We ran HSE on Mg2ZnCoF8 (P-1) and found that its maximum site-projected spin moment is 2.784 μB.
We ran GGA-PBEsol on the (100) surface plane of Y3PSb2 (I4/mmm) (d_slab = 4.2 Å) and found that its electron affinity (EA) is 3.73 eV.
When a Ge atom occupying a Bi lattice site in La6Bi2AsTe3 (P-1) (1 out of 6) is calculated with PET-OMAD-S (machine-learned potential), the substitution energy is -0.05 eV.
We ran HSE on a neutral Fe-on-Ge antisite (next to 6 Fe) in Fe5CoGe6 (P2/m) (24-atom host supercell) and found that its electronic density of states near the Fermi level (within about 0.4 eV) is 0.315 states/eV per atom, its spin polarization near the Fermi level is 0.96 %, its M_tot per cell is 32.58 μB and its maximum site-projected spin moment is 3.331 μB.
When Sr2NiCuP2 (P-6m2) is calculated with GGA-PBEsol, the electronic density of states near the Fermi level (within about 0.2 eV) is 0.394 states/eV per atom, the polycrystalline shear modulus in the Voigt-Reuss-Hill approximation is 48.51 GPa, the modulus of elasticity (Hill average) is 121.3 GPa, the C11 is 169.9 GPa, the C12 is 62.73 GPa and the C13 is 39.45 GPa.
We ran GGA-PBEsol on the (001) surface plane of WCr (Imma) (d_slab = 4.3 Å) and found that its electronic density of states near the Fermi level (within about 0.2 eV) is 1.180 states/eV per atom.
We ran HSE on a Sn atom occupying an In lattice site in LiInPb2O6 (R3) (1 out of 4) (remark: doubtful: it includes the strain energy of another functional's geometry) and found that its substitution energy is -0.64 eV.
When a neutral vacant Se site (site 1 of 6) in PdZrMoSe6 (Cm) (27-atom supercell, referenced to the pure elements) is calculated with r²SCAN+SOC (remark: doubtful: it includes the strain energy of another functional's geometry), the formation energy is 1.12 eV.